At the r2SCAN+rVV10 level, a freestanding (0001)-oriented α-Al<sub>2</sub>O<sub>3</sub> (corundum structure, R-3c) film 7 cation layers thick (indexing cell 4.8 × 4.8 × 13.0 Å, 2×2 surface supercell, bare faces, 2 Ca-for-Al and 1 O vacancy per 78 Å² cell, dopants in the second cation layer from the surface) (remark: not checked against measurements) shows an average effective coordination number of Ca of 4.4, an average bond length d<sub>avg</sub> at the Ca site of 2.274 angstrom, a mean Bader charge q<sub>B</sub> of calcium of 1.60 e, a Ca–Ca NN distance of 4.54 angstrom, a minimum distance r<sub>min</sub> from Ca to the O vacancy site of 1.30 angstrom and a mean change in the vectors of bonds distant from the dopant sites of 0.01 angstrom.